PbSO3 (lead sulfite) (space group P2_1/m, no. 11)
functional: hybrid DFT (HSE06)
calculated smallest direct band-gap energy E_g,dir: 4.36 eV
calculated energy gap including spin-orbit interaction: 3.79 eV
density: 6.36 g/cm^3
decomposition energy (negative if stable): 120 meV/atom
experimental value: density = 6.37 g/cm³ (scotlandite, measured specific gravity)

Ga3LaCaOS6 (space group P2_1, no. 4)
functional: hybrid DFT (HSE06)
calculated smallest direct band-gap energy E_g,dir: 3.83 eV
calculated energy gap including spin-orbit interaction: 3.79 eV

AlAsO3 (space group R-3)
functional: rev-vdW-DF2
calculated smallest direct band-gap energy E_g,dir: 4.27 eV

BeP2 (beryllium diphosphide) (space group C2/c, no. 15)
functional: hybrid DFT (HSE06)
calculated smallest direct band-gap energy E_g,dir: 1.65 eV

Mg3MoO6 (space group R3)
functional: hybrid DFT (HSE06)
calculated smallest direct band-gap energy E_g,dir: 4.03 eV

Ca3MoO6 (space group P21/c)
functional: hybrid DFT (HSE06)
calculated smallest direct band-gap energy E_g,dir: 4.12 eV
density: 4.06 g/cm^3
decomposition energy (negative if stable): 21 meV/atom

orthorhombic calcium metagermanate perovskite
functional: r²SCANh
calculated smallest direct band-gap energy E_g,dir: 3.88 eV
density: 5.21 g/cm^3
decomposition energy (negative if stable): 64 meV/atom
experimental value: density = 5.17 g/cm³ (perovskite)

ZrK2I6 (space group R-3, no. 148)
functional: hybrid DFT (HSE06)
calculated smallest direct band-gap energy E_g,dir: 2.72 eV
calculated energy gap including spin-orbit interaction: 2.41 eV

zinc-blende magnesium sulfide
functional: hybrid DFT (HSE06)
calculated smallest direct band-gap energy E_g,dir: 4.59 eV

ZnMgSi2P4 (space group I-4, no. 82)
functional: hybrid DFT (HSE06)
calculated smallest direct band-gap energy E_g,dir: 1.99 eV

InBiS2 (space group P2_1/m, no. 11)
functional: r²SCANh
calculated smallest direct band-gap energy E_g,dir: 0.44 eV
density: 6.02 g/cm^3
decomposition energy (negative if stable): 21 meV/atom

WSn3O6 (space group C2/c, no. 15)
functional: hybrid DFT (HSE06)
calculated smallest direct band-gap energy E_g,dir: 2.04 eV
calculated energy gap including spin-orbit interaction: 1.88 eV
density: 6.27 g/cm^3
decomposition energy (negative if stable): 164 meV/atom